Computed values

Formula	Symmetry	Case	Method	Remark	Result
Ta2C	P-3m1	Al migration by the vacancy mechanism, on Ta's site, paired with a vacancy of Ta	r²SCAN	not checked against measurements; activation energies built on it missed their lab check	activation energy for migration within the (001) plane 3.41 eV; upper limit on the migration energy for diffusion in all three dimensions 5.78 eV; maximum saddle-point energy of the dopant-moving jumps, with the lowest dopant–vacancy pair as zero 1.70 eV
CHNH2 adsorbed at the Si-terminated (011) face of MnP-structured RhSi, with axes b < a < c	-	-	rev-vdW-DF2	-	net adsorbate charge (Bader partitioning of the electron density) -0.36 e; adsorbate-induced work function change, one adsorbate per 1.58 nm² -0.54 eV; upper end of the adsorbate's harmonic vibrational spectrum 3488 cm^-1
a-InGaZnO4 obtained at a quenching rate of 270 K ps⁻¹	-	O atom (bonded to 2 In and 2 Ga; 2.66 Å from the defect) at an O vacancy holding one H (charge +1; as H on metal; the missing O was bonded to 1 In and 3 Zn; nearest metals Zn at 1.9 Å, Zn at 2.3 Å, In at 2.6 Å, Zn at 2.9 Å and Ga at 3.2 Å)	HSE06 on r2SCAN geometries	such values missed their lab check; a learned potential made the glass; includes a lasting rearrangement of the glass	¹⁷O quadrupolar coupling constant C_Q 4.07 MHz
SiO2 on (001) silicon (model 4)	-	Si dangling bond (backed by three O) (charge +1; 4.3 Å into the amorphous SiO2 from the interface; nearest its centre are Si at 0.0 Å, O at 1.6 Å and O at 1.6 Å) in a stack	PBEsol on HSE06 geometries	atoms' shifts narrowly missed their lab check; one small model of the interface	defect-induced initial-state ΔEB(Si 2p) for one atom at a distance of 3.3 Å from the defect center 1.62 eV; initial-state ΔBE(O 1s) due to the defect (single atom, 3rd highest ΔBE of 3 site types 3.5 Å from defect center) 0.62 eV; change in O 1s binding energy on introducing the defect (initial-state model, single-atom value, 2nd highest among 3 kinds of site 3.5 Å from the defect centre) 1.19 eV; defect-induced O 1s core-level binding energy shift (initial-state approximation, single atom at 3.5 Å from the defect centre, highest-valued of 3 groups there) 1.26 eV; defect-induced initial-state O 1s binding-energy shift for one atom 3.6 Å from the defect center (lower-valued of 2 site types at that distance) 0.56 eV; defect-induced chemical shift of the oxygen 1s binding energy (initial state, one atom, higher-valued of 2 environments at 3.6 Å from the defect centre) 0.63 eV